CsRb2LaF6 [C2/m], (010) surface, 10.5 Å film; DFT-PBEsol; electron affinity (EA): 1.92 eV
Sc2Au3In [P-3m1, no. 164], neutral Au-on-In antisite (AuIn), 36-atom cell, chemical potentials of the pure elements; DFT-r2SCAN; energy of formation: 0.25 eV
C15 NbCr2; SOGGA; density of electronic states g(E) within roughly 0.4 eV on either side of the Fermi level: 1.116 states/eV per atom
Ta2CrWN2 [P4mm, no. 99]; HISS; density of electronic states g(E) within roughly 0.4 eV on either side of the Fermi level: 0.227 states/eV per atom; energy of mixing ΔE_mix (reference states: TaCrN and TaWN, both in space group P4/nmm): -38.26 meV/atom
Na2AgP [Cmcm], neutral H interstitial, 32-atom cell; DFT-r2SCAN; calculated maximum bandgap in the neighbourhood of the Fermi energy: 0.923 eV; calculated gap between the highest occupied and lowest unoccupied levels: 0.000 eV
K2AgVSe4 [Fddd, no. 70], (100) surface plane, 5.9 Å thick film; DFT-r2SCAN; max. atomic spin moment m_s: 1.913 Bohr magnetons
Ba2IrAgC [P4/mmm], neutral Ir vacancy, 30-atom cell, from the pure elements; SOGGA (remark: doubtful: it includes the strain energy of another functional's geometry); energy of formation: 2.90 eV
Mg5STe3Se [Cm]; GW (G₀W₀@r2SCAN); calculated bandgap: 3.45 eV
Zr5V2C2N5 [P1, no. 1], neutral N monovacancy (v(N)) (site 3 of 5), supercell of 28 atoms; r2SCAN+rVV10 (remark: doubtful: the cells may differ in a second way, such as a distortion that only some of them made, so their differences needn't come from the stated change); density of electronic states g(E) within roughly 0.4 eV on either side of the Fermi level: 0.359 states/eV per atom
USiS [P4/nmm, no. 129], neutral Si monovacancy (VSi), supercell of 24 atoms; DFT-HSE06; density of electronic states g(E) within roughly 0.4 eV on either side of the Fermi level: 0.341 states/eV per atom; spin polarization around the Fermi energy: 20.78 %; total spin magnetic moment of the cell: 16.95 Bohr magnetons; max. atomic spin moment m_s: 1.867 Bohr magnetons
RhPt3Cu12 [P4/mmm, no. 123], Ni incorporated on the Cu sublattice (NiCu) (site 3 of 5), Ni doping level: 8.33%; DFT-r2SCAN; a-axis length: 3.670 Å; cell parameter along the c axis: 14.66 Å; ⟨d⟩ from the doped site to its 12 NNs: 2.587 Å; volumetric strain based on volume per atom: -0.508 %
CaMg2Pt9 [R-3m, no. 166], neutral Pt monovacancy (VPt) (6-fold site), supercell of 36 atoms; HISS; density of electronic states g(E) within roughly 0.4 eV on either side of the Fermi level: 0.461 states/eV per atom
CaWO4 [I41/amd, no. 141], F incorporated on the O sublattice (FO), 1 out of 24; DFT-PBEsol; total spin magnetic moment of the cell: 1 Bohr magnetons
La8Bi2As3PTe2 [C2/m, no. 12]; HSE12s; atomic volume: 31.9 Å^3/atom
Ca2Zn2SO3 [Pmm2, no. 25]; WC; reciprocal of the direction-averaged inverse hole effective mass: 0.477 m_0
Sr2SiO4 [Fddd], (010) surface, 5.1 Å film; HISS; VBM depth below vacuum: 6.66 eV